Computed values

Formula, Symmetry, System, Functional, Result, measured
tetragonal ordered ZnS₀.₅Te₀.₅, P4̄m2, "(110) biaxial strain, ε∥ = -2.25%, ε⊥ = 0", PET-OMAD-S (machine-learned potential), wavenumber of the lowest-lying optical phonon at the Brillouin zone centre (negative if imaginary) 62.69 1/cm, -
2H-tungsten(IV) selenide, -, "(0001) biaxial strain, ε∥ = +1%, ε⊥ = 0", DFT-LDA, wavenumber of the lowest-lying optical phonon at the Brillouin zone centre (negative if imaginary) 23.37 1/cm; mean high-frequency relative permittivity 12.87; long-wavelength refractive index n∞ averaged over polarisation directions 3.588, "unstrained WSe2 (P63/mmc): refractive index 4.5 (at 589 nm, only one index listed)"